First-principles data

r²SCAN run on Sn2Pd2Ca in C2/m finished: mean atomic volume = 23 Å3/atom
r²SCAN run on Ga3Zn3Hf2 in Pmmm finished: ε2 at 0.5 eV excluding the intraband (Drude) term = 8.9, ε2 at 0.75 eV excluding the intraband (Drude) term = 8.3, ε2 at 1 eV excluding the intraband (Drude) term = 9.3, ε2 at 1.25 eV excluding the intraband (Drude) term = 11, ε2 at 1.5 eV excluding the intraband (Drude) term = 15, ε2 at 2 eV excluding the intraband (Drude) term = 25
r2SCAN+rVV10 run on Ca4As2Se in Fd-3m finished: Pugh's ratio B/G = 3.21, longitudinal sound velocity = 4.37 km s⁻¹, transverse sound velocity = 2.05 km s⁻¹, average speed of sound = 2.31 km s⁻¹, Debye temperature = 216 K, minimum lattice contribution to the thermal conductivity = 0.46 W/m-K
r²SCAN run on Zr2PbO2 in I4/mmm finished: mean Bader charge on lead atoms = -1.32 e, mean Bader charge on zirconium atoms = 2.04 e, mean Bader charge on oxygen atoms = -1.37 e